Calculated properties

* gaseous Mo(MeCp)(CO)⁻, triplet, anion of: carbonyl(methylcyclopentadienyl)molybdenum: PBE0-D3(BJ)//ωB97X-D3(BJ) (remark: a ground state's spin is unsure) electronic energy of the quintet relative to the triplet 0.00 eV
* gaseous Mo(MeCp)⁺, triplet, cation of: (methylcyclopentadienyl)molybdenum: ωB97M-V//ωB97X-D3(BJ) electronic energy of the quintet relative to the triplet 0.24 eV
* gaseous RuClBr2⁺, triplet, cation of: dibromochlororuthenium: r2SCAN-D4//ωB97X-D3(BJ) (remark: a ground state's spin is unsure) electronic energy of the quintet relative to the triplet 0.08 eV
* gaseous Cr(acac)3⁺, triplet, cation of: tris(acetylacetonato)chromium: B2GP-PLYP-D3(BJ)//ωB97X-D3(BJ) (remark: a ground state's spin is unsure) electronic energy of the quintet relative to the triplet 0.05 eV